Simulation summary

Crystal	Theory	Remark	Result
Se for Si in the film (site 8, with 8 Ti and 1 Si as neighbours) at a contact of amorphous Ti0.50Si0.50 on Si, sample 7	r2SCAN (VASP, relaxed, force limit: 0.01)	-	ΔE_seg (bulk reference) -1.73 eV; change in n-type Schottky barrier height -0.0201 eV; ΔV on dopant incorporation 1.75 Å³
Sb-for-Si substitution at plane 2, site 4 (4-fold coordinated by Si) in a-Pt0.50Si0.50-on-Si contact sample 3	PET-MAD (a learned potential, unrelaxed)	-	ΔE_seg (bulk reference) -0.469 eV
a-Pt0.50Si0.50/Si contact sample 3 with interstitial P in the film (site 3, neighbors: 5 Pt, 3 Si)	HSE06 + SOC	the film changed	ΔE_seg (bulk reference) -0.229 eV; change in n-type Schottky barrier height -0.175 eV
In_Si defect coordinated to 1 Ti and 4 Si at site 4 in plane 3 of Si/a-Ti0.50Si0.50 junction sample 23	PET-MAD (a learned potential, unrelaxed)	-	ΔE_seg (bulk reference) -0.268 eV
substitutional Se on Ge site 3 (4 Ti, 2 Ge and 1 Si neighbors) in the amorphous Ti0.50(Si,Ge)0.50 contact film on Si0.5Ge0.5 (sample 4)	PET-MAD (a learned potential, unrelaxed)	-	ΔE_seg (bulk reference) -1.78 eV
Ga-for-Si substitution at plane 4, site 4 (4-fold coordinated by Si) in a-Ti0.33Si0.67-on-Si contact sample 1	r2SCAN (VASP, relaxed, k points: 4)	-	ΔE_seg (bulk reference) -0.346 eV; change in n-type Schottky barrier height 0.540 eV; ΔV on dopant incorporation 0.688 Å³
a-Ti0.50Si0.50/Si contact sample 11 with interstitial As in the film (site 1, neighbors: 2 Ti, 4 Si)	PET-MAD (a learned potential, unrelaxed)	-	ΔE_seg (bulk reference) 0.882 eV
Al for Si in the film (site 5, with 5 Ti and 3 Si as neighbours) at a contact of amorphous Ti0.50Si0.50 on Si, sample 1	HSE06 + SOC	-	ΔE_seg (bulk reference) -1.22 eV; change in n-type Schottky barrier height -0.0377 eV
As_Si defect coordinated to 2 Ge and 2 Si at site 2 in plane 2 of Si0.5Ge0.5/a-Ti0.50(Si,Ge)0.50 junction sample 12	PET-MAD (a learned potential, unrelaxed)	-	ΔE_seg (bulk reference) -0.159 eV
P_Si defect coordinated to 2 Ge and 2 Si at site 1 in plane 4 of Si0.5Ge0.5/a-Ti0.50(Si,Ge)0.50 junction sample 1	r2SCAN (our DFT code, unrelaxed)	-	ΔE_seg (bulk reference) -0.296 eV; change in n-type Schottky barrier height -0.741 eV
a-Ti0.50(Si,Ge)0.50/Si0.5Ge0.5 (contact sample 2, dopant: Sb on Ge, plane 4, site 3, NN: 1 Ge, 3 Si)	r2SCAN (our DFT code, unrelaxed)	-	ΔE_seg (bulk reference) -0.23 eV; change in n-type Schottky barrier height -0.444 eV
Sn for Si in plane 1 (site 3, with 4 Ti and 2 Si as neighbours) at a contact of amorphous Ti0.50Si0.50 on Si, sample 7	r2SCAN (VASP, relaxed)	-	ΔE_seg (bulk reference) -0.115 eV; change in n-type Schottky barrier height -0.0167 eV; ΔV on dopant incorporation 5.91 Å³
a-Ti0.33(Si,Ge)0.67/Si0.5Ge0.5 (contact sample 4, dopant: Al on Ge, plane 5, site 3, NN: 1 Ge, 3 Si)	HSE06 + SOC	-	ΔE_seg (bulk reference) -0.443 eV; change in n-type Schottky barrier height 1.02 eV
Sb for Si in plane 2 (site 1, with 4 Si as neighbours) at a contact of amorphous Co0.50Si0.50 on Si, sample 4	HSE06 + SOC	-	ΔE_seg (bulk reference) -0.733 eV; change in n-type Schottky barrier height -0.191 eV
P for Si in plane 2 (site 4, with 3 Ti and 3 Si as neighbours) at a contact of amorphous Ti0.50Si0.50 on Si, sample 17	HSE06 + SOC	-	ΔE_seg (bulk reference) -0.585 eV; change in n-type Schottky barrier height -0.180 eV
substitutional gallium dopant at the a-Ti0.50(Si,Ge)0.50-on-Si0.5Ge0.5 contact (wide sample 6, atomic layer 2, Si site 3, neighbouring atoms: 2 Ge and 2 Si)	PET-MAD (a learned potential, unrelaxed)	-	ΔE_seg (bulk reference) -0.0157 eV
B-for-Si substitution at plane 4, site 1 (4-fold coordinated by Si) in a-Co0.50Si0.50-on-Si contact sample 3	r2SCAN (our DFT code, on VASP's structure, k points: 6)	-	ΔE_seg (bulk reference) -0.257 eV; change in n-type Schottky barrier height 0.679 eV
wide sample 1 of an amorphous Ti0.50Si0.50 contact on Si with S at interstitial site 1 of the film (neighbours: 3 Ti, 6 Si)	r2SCAN (VASP, unrelaxed)	-	ΔE_seg (bulk reference) 2.17 eV; change in n-type Schottky barrier height 0.00412 eV
C at void site 2 (no neighbors) in the film of an a-Ti0.33Si0.67/Si contact (sample 3)	PET-MAD (a learned potential, unrelaxed)	-	ΔE_seg (bulk reference) 0.983 eV
S in a void of the film (site 1, with 3 Ge and 2 Si as neighbours) at a contact of amorphous Ti0.50(Si,Ge)0.50 on Si0.5Ge0.5, sample 1	PET-MAD (a learned potential, unrelaxed)	-	ΔE_seg (bulk reference) 1.18 eV
S_Ge defect coordinated to 1 Ti and 4 Ge at site 3 in plane 2 of Ge/a-Ti0.50Ge0.50 junction sample 1	PET-MAD (a learned potential, unrelaxed)	-	ΔE_seg (bulk reference) -1.07 eV
a-Ti0.50(Si,Ge)0.50/Si0.5Ge0.5 (contact sample 9, dopant: In on Ge, plane 3, site 4, NN: 2 Ge, 2 Si)	r2SCAN (VASP, relaxed, spin orbit: False)	-	ΔE_seg (bulk reference) -0.553 eV; change in n-type Schottky barrier height 0.504 eV; ΔV on dopant incorporation 3.74 Å³
B-for-Si substitution at plane 3, site 1 (4-fold coordinated by Si) in a-Ti0.50Si0.50-on-Si contact sample 9	r2SCAN (VASP, relaxed)	-	ΔE_seg (bulk reference) -1.06 eV; change in n-type Schottky barrier height 0.311 eV; ΔV on dopant incorporation -12.4 Å³
B_Si at the a-Ti0.50(Si,Ge)0.50/Si0.5Ge0.5 contact (sample 1, plane 1, site 1, neighbors: 1 Ti, 1 Ge, 3 Si)	r2SCAN (VASP, relaxed)	-	ΔE_seg (bulk reference) -0.364 eV; change in n-type Schottky barrier height 0.242 eV; ΔV on dopant incorporation -10.9 Å³